Computed values

Task: estimate the GW (G0W0 from r2SCAN) result for ZnInGaSe3Te (space group P1, no. 1) (P1 ordering, 50% unlike pairs).
Answer: calculated band gap 1.87 eV

Q: What does HSE06+D3(BJ) give for C14H12O8S4 (space group P-1, no. 2) (P = 3 GPa) (remark: doubtful)?
A: The m_h* (harmonic average over directions) is 2.210 m₀.